First-principles data

Al5PSb3As (space group Cm, no. 8) by SCAN (remark: doubtful: it includes the strain energy of another functional's geometry) → alloy formation enthalpy from the Imm2 parent compounds Al5PAs4 and Al5PSb4 13.29 meV/atom